HI* dissociation into H* and I* on F-covered Mo(110) (10.7 F atoms nm⁻²), lateral cell area: 1.12 nm² / harmonic transition-state theory on r²SCAN+rVV10//rev-vdW-DF2 (remark: the same calculation in rev-vdW-DF2 missed its lab check on clean surfaces' barriers; the layer rearranges into a higher form than its reference, and a lower one may exist; the layer has a lower arrangement that the search missed; the saddle is mainly another motion than the bond's breaking) / log10 of the reverse rate constant in s⁻¹ at 300 °C, per site at unit coverages -7.2
conversion of the ring species cyclo[C(CH₂CH₃)CH₂CH₂CH₂CH]* to cyclo[C(CH₂CH₃)CH₂CH₂CHCH]* with release of H* onto Rh(100) / harmonic transition-state theory on RPBE//rev-vdW-DF2 / log10 of the reverse rate constant in s⁻¹ at 300 °C, per site at unit coverages 7.0 / log10 of the reaction probability per incident gas molecule at 300 °C -8.3
decomposition of surface-bound Si₂H₆ to surface-bound SiH₃SiH₂ and H on Ru(10-15) with 8.9 coadsorbed O atoms per nm², lateral cell area: 1.35 nm² / harmonic transition-state theory on rev-vdW-DF2 (remark: this method missed its lab check on clean surfaces' barriers; the layer rearranges into a higher form than its reference, and a lower one may exist; an adsorbate has partly split; an adsorbed state may be short-lived; the search may have missed a lower arrangement of the layer; the barrier may be too low, as DFT didn't follow the whole path) / log10 of the reverse rate constant in s⁻¹ at 300 °C, per site at unit coverages 3.1
SiI₂OH(ads) → SiI₂(ads) + OH(ads) on hexagonal MoSi₂(10-11) (Si termination) / harmonic transition-state theory on rev-vdW-DF2 (remark: this method missed its lab check on barriers; the surface itself rearranges) / log10 of the reverse rate constant in s⁻¹ at 300 °C, per site at unit coverages 9.2
*CH₃CH₂I → *CH₂CH₂I + *H on CO*-precovered Ir(111), 7.8 CO* nm⁻², lateral cell area: 1.03 nm² / harmonic transition-state theory on RPBE//rev-vdW-DF2 (remark: the layer rearranges into a higher form than its reference, and a lower one may exist; the barrier may be too high, as the path starts above the reactants' lowest state) / log10 of the reverse rate constant in s⁻¹ at 300 °C, per site at unit coverages 4.5
the reaction Si2H6* → 2 SiH3* on Co/Si-terminated CoSi(100) precovered with 1.9 (EtCp) per nm², 1.56 nm² cell / harmonic transition-state theory on optB88-vdW//rev-vdW-DF2 (remark: the same calculation in rev-vdW-DF2 missed its lab check on clean surfaces' barriers; the barrier may be too high, as the path starts above the reactants' lowest state; a lower path, on which other bonds change too, may exist) / log10 of the reverse rate constant in s⁻¹ at 300 °C, per site at unit coverages -0.2 / log10 of the reactive sticking coefficient at 300 °C, neglecting site blocking by the layer 0.0
elementary step cyclo[C(CHCH₃)CHCHCHCH]* → cyclo[C(CCH₃)CHCHCHCH]* + H* on the Co/Si-terminated CoSi₂(110) surface / harmonic transition-state theory on RPBE//rev-vdW-DF2 (remark: the surface itself rearranges) / log10 of the reverse rate constant in s⁻¹ at 300 °C, per site at unit coverages 3.8
reaction Ni(dmap)2* → Ni(CH3N(CH3)CH2C(CH3)O)(dmap)* + H* on Al/Ni-terminated NiAl(110) precovered with 4.9 Al(CH3) per nm², 1.64 nm² cell, dmap: 1-dimethylamino-2-propoxide / harmonic transition-state theory on RPBE//rev-vdW-DF2 (remark: close to its periodic image, so may depend on the cell's size; the barrier may be too high, as the path starts above the reactants' lowest state) / log10 of the reverse rate constant in s⁻¹ at 300 °C, per site at unit coverages 13.1
reaction Hf(N(CH3)2)3(Cp)* → Hf(cyclo[CCHCHCHCH])(N(CH3)2)3* + H* on Si-terminated HfSi(210) (axes b < c < a) / harmonic transition-state theory on optB88-vdW//rev-vdW-DF2 (remark: the same calculation in rev-vdW-DF2 missed its lab check on barriers; an adsorbate's ring lies on the surface, and has nearly left its metal) / log10 of the reverse rate constant in s⁻¹ at 300 °C, per site at unit coverages -2.2
elementary step Ta(CH₃O)₄(NH₃)* → Ta(CH₃O)₄(NH₂)* + H* on the N-terminated (10-11) surface of ε-phase TaN / harmonic transition-state theory on optB88-vdW//rev-vdW-DF2 (remark: the same calculation in rev-vdW-DF2 missed its lab check on barriers; a bond is so stretched that an adsorbate may be little more than its pieces) / log10 of the reverse rate constant in s⁻¹ at 300 °C, per site at unit coverages -4.0
the reaction CO2* → CO* + O* on Al-terminated RuAl(100) precovered with 11.2 CO per nm², 1.07 nm² cell / harmonic transition-state theory on RPBE//rev-vdW-DF2 (remark: the layer rearranges into a higher form than its reference, and a lower one may exist) / log10 of the reverse rate constant in s⁻¹ at 300 °C, per site at unit coverages 2.7 / log10 of the reactive sticking coefficient at 300 °C, neglecting site blocking by the layer -23.3
reaction Pt(CH3)2(cod)* → Pt(CH2)(CH3)(cod)* + H* on Pt(111), cod: 1,5-cyclooctadiene / harmonic transition-state theory on rev-vdW-DF2 (remark: this method missed its lab check on barriers; an adsorbate's ring lies on the surface, and has nearly left its metal; it probably has a faster way to split) / log10 of the reverse rate constant in s⁻¹ at 300 °C, per site at unit coverages 5.4
CHC* → CH* + C* on Si/Ti-terminated Ti₅Si₃(0001) / harmonic transition-state theory on rev-vdW-DF2 (remark: this method missed its lab check on barriers; the program warned about an electronic state; an adsorbed atom has sunk below the surface) / log10 of the reverse rate constant in s⁻¹ at 300 °C, per site at unit coverages -21.7
surface reaction SiH₃Cl* → SiH₃* + Cl* on the (110) face of CsCl-type RuSi with mixed Ru–Si termination and 3.1 preadsorbed PF₃ per nm², lateral cell area: 0.97 nm² / harmonic transition-state theory on r²SCAN+rVV10//rev-vdW-DF2 (remark: the same calculation in rev-vdW-DF2 missed its lab check on clean surfaces' barriers; the barrier may be too high, as the path starts above the reactants' lowest state) / log10 of the reverse rate constant in s⁻¹ at 300 °C, per site at unit coverages 6.0 / log10 of the reactive sticking coefficient at 300 °C, neglecting site blocking by the layer 0.0
reaction H₂O* + I* → HI* + OH* on Al/Cu-terminated η2-CuAl(001) (axes b < c < a) / harmonic transition-state theory on RPBE//rev-vdW-DF2 / log10 of the reverse rate constant in s⁻¹ at 300 °C, per site at unit coverages 13.1
reaction Sc(CH3)Cp2* → ScCp2* + CH3* on Al/Sc-terminated Al3Sc(111) / harmonic transition-state theory on r²SCAN+rVV10//rev-vdW-DF2 (remark: the same calculation in rev-vdW-DF2 missed its lab check on barriers) / log10 of the reverse rate constant in s⁻¹ at 300 °C, per site at unit coverages 8.5
reaction Al(C2H5)2(EtCp)* → Al(C2H5)2* + (EtCp)* on Al-terminated Ni2Al3(10-11) / harmonic transition-state theory on r²SCAN+rVV10//rev-vdW-DF2 (remark: the same calculation in rev-vdW-DF2 missed its lab check on barriers) / log10 of the reverse rate constant in s⁻¹ at 300 °C, per site at unit coverages 8.0 / log10 of the reaction probability per incident gas molecule at 300 °C 0.0
the reaction Cu(CF3C(O)CC(CF3)O)(vtms)* → Cu(vtms)* + CF3C(O)CC(CF3)O* on Al/Cu-terminated θ-CuAl2(101), vtms: vinyltrimethylsilane, SiC5H12 / harmonic transition-state theory on optB88-vdW//rev-vdW-DF2 (remark: the same calculation in rev-vdW-DF2 missed its lab check on barriers; the saddle has no imaginary mode on a rigid slab) / log10 of the reverse rate constant in s⁻¹ at 300 °C, per site at unit coverages 7.0
Si₃H₈* → SiH₃SiH₂SiH₂* + H* on Ni/Si-terminated NiSi(111) with 1.9 acac per nm², 1.54 nm² cell, acac: acetylacetonate / harmonic transition-state theory on optB88-vdW//rev-vdW-DF2 (remark: the same calculation in rev-vdW-DF2 missed its lab check on clean surfaces' barriers) / log10 of the reverse rate constant in s⁻¹ at 300 °C, per site at unit coverages 1.4 / log10 of the reactive sticking coefficient at 300 °C, neglecting site blocking by the layer -2.1
SiHI₃_ad → SiHI₂_ad + I_ad on the (010) facet of ScSi terminated by both Sc and Si (axis lengths c < a < b) / harmonic transition-state theory on RPBE//rev-vdW-DF2 (remark: it probably has a faster way to split; no saddle, as the path falls straight to the products; a reactant or product has no intact minimum) / log10 of the reverse rate constant in s⁻¹ at 300 °C, per site at unit coverages 8.1
decomposition of adsorbed MoP(PF₃)₄ to adsorbed MoP(PF₃)₃ and PF₃ over the Mo/N-terminated (001) surface of β-Mo₂N / harmonic transition-state theory on RPBE//rev-vdW-DF2 (remark: the barrier may be too low, as DFT didn't follow the whole path; an earlier saddle may be higher) / log10 of the reverse rate constant in s⁻¹ at 300 °C, per site at unit coverages -2.0
reaction CH₃CH(CH₃)CH₃* → CH₃CH(CH₂)CH₃* + H* on Al-terminated D023-ZrAl₃(110) / harmonic transition-state theory on RPBE//rev-vdW-DF2 / log10 of the reverse rate constant in s⁻¹ at 300 °C, per site at unit coverages 2.6 / log10 of the reaction probability per incident gas molecule at 300 °C -17.1
reaction W(CH3)* → W* + CH3* on Si-terminated tetragonal WSi2(112) precovered with 14.5 Si per nm², lateral cell area: 1.24 nm² / harmonic transition-state theory on rev-vdW-DF2 (remark: this method missed its lab check on clean surfaces' barriers; an adsorbed state may be short-lived; the surface itself rearranges; the search may have missed a lower arrangement of the layer) / log10 of the reverse rate constant in s⁻¹ at 300 °C, per site at unit coverages -2.2